DFT results

GGA-PBEsol gives Al₃Cu₃SeS₅ [P31m] a formation energy from the elements of -0.67 eV atom⁻¹. MACE-MPA-0 (machine-learned potential) gives SnPb₄S₄Se [R3̄m] a formation energy from the elements of -0.52 eV atom⁻¹. SCAN+rVV10 gives SrGe₂Br₃Cl₃ [Cm] (remark: doubtful: the cells may differ in a second way, such as a distortion that only some of them made, so their differences needn't come from the stated change) a formation energy from the elements of -1.43 eV atom⁻¹. PET-OMat-S (machine-learned potential) predicts that Sn₃As₂P [C2/m] (remark: doubtful: it includes the strain energy of another functional's geometry) has a formation energy from the elements of -0.01 eV atom⁻¹. rev-vdW-DF2 predicts that BiSnO₂Cl [I4mm] has a formation energy from the elements of -1.47 eV atom⁻¹. vdW-DF gives Mg₂SiTe₂Se₂ [Fmm2] a formation energy from the elements of -0.75 eV atom⁻¹. GGA-PBEsol gives ordered Cd₀.₇₅Hg₀.₂₅S₀.₇₅Te₀.₂₅ [Cm] a formation energy from the elements of -0.46 eV atom⁻¹. r²SCAN gives ordered Cu₂FeSi₀.₅Ge₀.₅S₄ [Pm] a formation energy from the elements of -0.54 eV atom⁻¹. SevenNet-l3i5 (machine-learned potential) predicts that SnGaSb [P3̄m1] has a formation energy from the elements of -0.04 eV atom⁻¹. DFT-LDA gives In₂MgGeN₄ [I4̄2m] a formation energy from the elements of -0.52 eV atom⁻¹. HSE gives Zn2SnGeN4 [Pc] a formation energy from the elements of -0.11 eV atom⁻¹. PET-OMat-S (machine-learned potential) gives YAgS2 [P2/m] a formation energy from the elements of -1.35 eV atom⁻¹. r²SCAN+rVV10 gives PdPt5Fe2 [I4/mmm] (remark: not the ground state) a formation energy from the elements of -0.27 eV atom⁻¹. GGA-PBEsol predicts that ordered MgS₀.₈Se₀.₂ [R3m] has a formation energy from the elements of -1.37 eV atom⁻¹. GGA-PBEsol predicts that ordered Cd₀.₇₅Zn₀.₂₅S₀.₂₅Te₀.₇₅ [P3m1] has a formation energy from the elements of -0.41 eV atom⁻¹. r²SCAN+rVV10 gives ZnCd₂Se₃ [Cmc2₁] (remark: doubtful: it includes the strain energy of another functional's geometry) a formation energy from the elements of -0.74 eV atom⁻¹.